## spinel Ni2GeO4
WC results
largest local magnetic moment (spin contribution): 1.575 Bohr magnetons
lab value: ordered moment 2.2 μB (cubic, for Ni, 4.2 K)

## Cd2NiC10N4O8H14Cl4 (P-1)
r2SCAN+rVV10 results
largest local magnetic moment (spin contribution): 1.681 Bohr magnetons